Computed values

At the SOGGA level, Mn3Pd4In [I4/mmm] shows an average DOS within approximately ±0.4 eV of the Fermi level of 0.405 states/eV per atom and a maximum local spin moment of 3.812 Bohr magnetons.

According to HSE12, a neutral germanium-site vacancy (V(Ge)) (site 2 of 2) in LaGe2NbO8 [No. 82] (60 atoms per supercell) (remark: doubtful) has a calculated largest eigenvalue gap in the neighborhood of the Fermi level of 2.784 eV.

At the r2SCAN level, ordered Sn0.5Ge0.5 [No. 12] shows an enthalpy of formation of 0.03 eV per atom.

At the LDA level, a neutral germanium-site vacancy (V(Ge)) (site 1 of 2) in La8Ge5Bi [No. 82] (28-atom cell, chemical potentials of the pure elements) (remark: doubtful: it includes the strain energy of another functional's geometry) shows a defect formation enthalpy ΔHf of 2.81 eV.

According to rMS-RPBEl, Co2FeS4 [No. 141] has an average DOS within approximately ±0.4 eV of the Fermi level of 0.735 states/eV per atom.

At the r2SCAN level, the (010) SrSbO2Cl surface [No. 11] (d_slab = 6.2 Å) shows a CBM depth below vacuum of 1.68 eV.

At the r2SCAN+rVV10 level, antimony replacing germanium (Sb(Ge)) (site 8 of 11) in ordered Sn0.1875Ge0.6875Si0.125 [No. 156] (1-in-33 replacement) shows a calculated HOMO-LUMO energy gap ΔEHL of 0.000 eV.

At the PBEsol level, Mn substituting for Cu in stannite Cu2CdSnS4 [I-42m] (1 in 8) (remark: doubtful: the moment doesn't fit the electron count, so bands are partly filled on this k-mesh) shows a total magnetization of the cell of 4.37 Bohr magnetons and a maximum local spin moment of 3.840 Bohr magnetons.

At the r2SCAN level, a neutral strontium antisite on the iodine site (Sr(I)) in SrKBrI2 [No. 63] (30 atoms per supercell) shows a total magnetization of the cell of 1 Bohr magnetons and a maximum local spin moment of 0.163 Bohr magnetons.

At the DSH level, Sn substituting for Ge in GeF2 [P212121] (12.5% Sn) shows a calculated largest eigenvalue gap in the neighborhood of the Fermi level of 6.528 eV and a calculated HOMO-LUMO energy gap ΔEHL of 6.528 eV.

According to r2SCAN, a neutral Se vacancy (site 3 of 3) in Ba2ZnSe3 [Pnma] (48-atom cell, from the pure elements) has a defect formation enthalpy ΔHf of 3.89 eV.

According to r2SCAN+SOC, scandium replacing titanium (Sc(Ti)) in CdI2-type TiTe2 (1-in-9 replacement) (remark: doubtful: it includes the strain energy of another functional's geometry) has a substitution energy of -1.01 eV.